[r2SCAN+rVV10] triclinic Zr2O5C2N2 (space group P-1, no. 2): formation energy per atom = -1.47 eV per atom
[the Bethe-Salpeter equation (on r2SCAN's bands)] orthorhombic GeN2H4 (space group Cmc2_1, no. 36): energy offset ΔE of the lowest optically bright exciton from the lowest singlet state = 0.000 meV, energy of the first non-dark singlet exciton relative to the lowest singlet = 0.000 meV